Calculated properties

With a mean-field microkinetic model on rev-vdW-DF2 (worse than guessing on published processes), we obtain for thermal ALD of ScSi on Sc/Si-terminated ScSi(010) (axes c < a < b) from Sc(N(CH3)2)3, then SiHCl3, then H2 (doses: 10 Pa for 2 s then 100 Pa for 10 s then 100 Pa for 10 s, with 5 s purges) (remark: this model missed its lab check; the model has no silicide that is richer in Si; growth from the precursor alone may be false; the model has no sink for the precursor's carbon, so any that stays limits growth; some by-products' volatility is assumed; no growth of ScSi, with solid C favoured; that may be false, as this functional puts deposition too far uphill) a net per-cycle Sc growth at 200 °C of 0.00 atoms/nm² and a net per-cycle Sc growth at 300 °C of 0.0057 atoms/nm². Calculations on wurtzite Al0.67Sc0.33N with Hf on 4.17% of the cation sites and C on 4.17% of the anion sites (stress-free, one quasi-random Al30Sc16Hf2C2N46 cell, lowest unconstrained path found for polarization reversal in 48 formula units) with HSE06 on r2SCAN+rVV10 geometries (remark: not checked against measurements) yield a ferroelectric switching barrier of 56.7 meV per formula unit. Calculations on one H2 molecule in amorphous As2Se3 with r2SCAN on r2SCAN+rVV10 geometries (remark: not checked against measurements; a learned potential made the glass; in some cells a lower path may be missing, or the top is approximate, as no saddle converged) yield a median activation energy of permeability for 5 model cells (peak of the lowest-barrier path across the glass, gas-phase reference) of 0.61 eV and a median Ea for diffusion (highest transition state on the easiest route through the glass vs. the most stable site, n = 5 cells) of 0.58 eV. Calculations on a C atom (in C5H8InO3; bonded to 3 H and C; one of 2 alike) of the adsorbed product of the step O-In(acac)2* + H2O → O-In(OH)(acac)* + Hacac (earlier: In(acac)3 binds at O-H and loses acac as Hacac) on amorphous InGaZnO4 with 6.9 OH groups/nm² (at a coverage of 0.86/nm²) with r2SCAN ΔSCF on r2SCAN+rVV10 geometries (remark: not checked against measurements; one small patch, and a learned potential made the glass; the surface is metastable, as it has a lower form; the product may have lower forms) yield a core-level C 1s binding-energy shift (relative to C bonded to 3 H and C in gaseous In(acac)3) of -1.16 eV, an initial-state part of the C 1s shift (relative to C bonded to 3 H and C in gaseous In(acac)3) of -0.24 eV and a final-state (screening) part of the C 1s shift (relative to C bonded to 3 H and C in gaseous In(acac)3) of -0.92 eV.